Computed values

Calculations on an O atom (neighbours Zn at 1.90 Å (which has 4 O), In at 2.07 Å (4 O), In at 2.15 Å (5 O); 2.91 Å from the defect) at an O vacancy holding two H (charge 0; as two H on metals; the missing O was bonded to 2 In and 1 Ga; nearest metals Ga at 1.9 Å, In at 2.3 Å, In at 2.3 Å, In at 3.5 Å and Zn at 4.0 Å) in amorphous InGaZnO₄ with a low mass density of 4.75 g cm⁻³ with HSE06 ΔSCF on r2SCAN geometries (remark: not checked against measurements; a learned potential made the glass) yield a core-level O 1s binding-energy shift (relative to its element's mean in the defect-free film) of -0.28 eV. Calculations on an O atom (in C3H6O2; bonded to H and C) of reacted EtCOOH (turned into C4H9O2 (with CH3 from the slab, on Si)) on (101) face of alpha-cristobalite SiO₂ with 2.4 O-bound trimethylsilyl groups and 2.4 OH groups per square nanometre (at a coverage of 0.61/nm²) with PBEsol ΔSCF on r2SCAN+rVV10 geometries (remark: not checked against measurements; one of several forms of this termination; other products may be lower) yield a core-level O 1s binding-energy shift (relative to O bonded to H and C in gaseous EtCOOH) of -2.39 eV.